Computed values

According to r2SCAN+rVV10, HfPt2SSe5 (P3m1) has a volume of 22 Å³/atom. According to HSE06+D3(BJ), La2YF3At6 (Cm, monoclinic) has a volume of 30 Å³/atom. At the r2SCAN+D3(BJ) level, SiS2F5 (C2/m, monoclinic) shows a calculated electronic band gap of 0.0 eV. According to DFT-HSE06, MgZr2Ir3 (P4/mmm, tetragonal) has an E_f of -0.9 eV atom⁻¹. At the DFT-HSE06 level, ordered K1.5Na0.5Mo0.5W0.5O4 (P3m1, trigonal) shows an a of 6.094 Å, a lattice parameter c of 7.682 Å, a crystal density of 3.684 g cm⁻³, a mean distance to the closest neighbouring atom of 2.004 Å, a shortest Mo–neighbor distance in the first coordination shell of 1.743 Å and a maximum first-shell bond length around molybdenum of 1.761 Å. According to DFT-HSE06, BaTiO3 (R-3) (on the lattice of BaZrO3) has a calculated minimum direct band gap of 5.193 eV. Experiment gives unstrained BaTiO3 (tetragonal, P4mm) a smallest direct gap of 3.05 eV (single crystal, 298 K, from k^2 extrapolation, optical absorption edge). At the DFT-PBEsol level, Sr2MnO3 (Immm, orthorhombic) shows a lowest Γ-point phonon frequency excluding acoustic modes (imaginary reported as negative) of 126.5 cm⁻¹. At the DFT-PBEsol level, NbTi3Ge2 (I4mm, tetragonal) shows a lowest Γ-point phonon frequency excluding acoustic modes (imaginary reported as negative) of 115.0 cm⁻¹. At the DFT-PBEsol level, Lu3SnC (Pm-3m, cubic) shows a volume of 21 Å³/atom. At the LDA (VWN)+SOC level, HfTa2Mo (P4/mmm, tetragonal) shows a near-Fermi-level density of states (DOS, window half-width ≈ 0.2 eV) of 1.224 states/eV per atom and a mean Fermi speed of 4.058 10⁵ m/s. At the DFT-PBEsol level, Sn3InO (Pm-3m, cubic) (+2% biaxial strain parallel to (001), zero out-of-plane strain) shows a near-Fermi-level density of states (DOS, window half-width ≈ 0.2 eV) of 0.389 states/eV per atom, an E_strain of 7.891 meV/atom and an average in-plane stress (tensile positive) of 2.705 GPa. At the SevenNet-l3i5 (machine-learned potential) level, Cu2Ga2Se3Te (C2) (+3.6% shear strain between [100] and [010]) shows a lowest Γ-point phonon frequency excluding acoustic modes (imaginary reported as negative) of 57.94 cm⁻¹. According to DFT-r2SCAN, LiTlMoF6 (P312) has a volume of 16 Å³/atom. According to HSE12s, Sr2RuAlO6 (Fm-3m, cubic) (remark: not the ground state; without LO-TO splitting) has a top zone-centre optical mode of 867 cm⁻¹. At the WC level, ScSbSe3 (P21/m, monoclinic) shows a CBM effective mass of 0.59 m0. At the rVV10 level, HfSnS4 (P3m1, trigonal) (+4.5% [1-100] uniaxial strain) (remark: without LO-TO splitting) shows a top zone-centre optical mode of 323 cm⁻¹. According to DFT-PBEsol, AgLiZnTe2 (P3m1, trigonal) has a volume of 24 Å³/atom. According to DFT-PBEsol, Ti6C (P-31m) has a near-Fermi-level density of states (DOS, window half-width ≈ 0.2 eV) of 0.937 states/eV per atom. According to TASK, SrCaSe6 (P-4) has a CBM effective mass of 0.68 m0. According to HLE17, WV3S8 (P-6m2) has a net magnetic moment μ of 0.3 μB/atom. At the DFT-PBEsol level, HfGaAl (P4/nmm, tetragonal) shows a lowest Γ-point phonon frequency excluding acoustic modes (imaginary reported as negative) of 70.13 cm⁻¹, a phonon-induced electrical resistivity parallel to the basal plane at 300 K of 24.62 uOhm cm, a c-axis ρ_e-ph at 300 K of 19.53 uOhm cm, a λ of 0.331 and an electron MFP at 300 K of 8.361 nm. According to DFT-r2SCAN, ordered Cd0.4Zn0.6S0.4Se0.6 (Imm2, orthorhombic) (-2.25% [010] uniaxial strain) has an a of 4.029 Å, a length of lattice vector b of 3.958 Å, a lattice parameter c of 29.41 Å, a crystal density of 5.114 g cm⁻³, a mean distance to the closest neighbouring atom of 2.456 Å and a shortest S–neighbor distance in the first coordination shell of 2.360 Å. At the DFT-r2SCAN level, LuCuSn (P63mc, hexagonal) shows a volume of 20 Å³/atom. At the DFT-r2SCAN level, In2AlN3 (P63mc, hexagonal) shows a volume of 14 Å³/atom. At the DFT-r2SCAN level, PdPt2Al3 (P4/mmm) (on the lattice of PdNi2Al3) shows a ρλ along the c-axis of 10.40 10⁻¹⁶ Ω m². According to DFT-PBEsol, BaRhCoSb2 (I-4m2, tetragonal) has a C13 of 53.70 GPa, a C33 of 66.77 GPa, a C44 of 34.86 GPa, a highest spin magnetic moment among all atomic sites of 1.143 μ_B, an isotropic Poisson ratio (VRH) of 0.308 and a longitudinal acoustic velocity (polycrystalline average) of 3.653 km s⁻¹. According to DFT-PBEsol, ReFePt (P3m1, trigonal) (remark: not the ground state) has a crystal density of 17.96 g cm⁻³, a mean distance to the closest neighbouring atom of 2.554 Å, an a of 2.689 Å, a lattice parameter c of 6.453 Å and an average distance from the Pt site to its 12 nearest neighbors of 2.709 Å. According to DFT-PBEsol, WTaGe2Si2 (Amm2, orthorhombic) has a B_0 of 194 GPa. According to DFT-HSE06, Be2Zn3CdSe3STe2 (P1) has an E_f of -0.7 eV atom⁻¹. At the ωB97X level, silver tetracyanoborate (AgBC4N4) (P-43m, cubic) shows a volume of 19 Å³/atom. At the mTASK level, MgSn2S2Se (Immm, orthorhombic) shows a calculated electronic band gap of 0.8 eV. At the DFT-PBEsol level, Au2AgInSb (P3m1, trigonal) shows a near-Fermi-level density of states (DOS, window half-width ≈ 0.2 eV) of 0.378 states/eV per atom, a polarization-averaged intraband plasma energy of 6.298 eV, a Drude ħω_p (ab-plane component) of 6.598 eV, a c-axis unscreened plasma energy of 5.652 eV, a directionally averaged resistivity–mean free path product of 12.16 10⁻¹⁶ Ω m² and a ρλ perpendicular to the c-axis of 11.40 10⁻¹⁶ Ω m².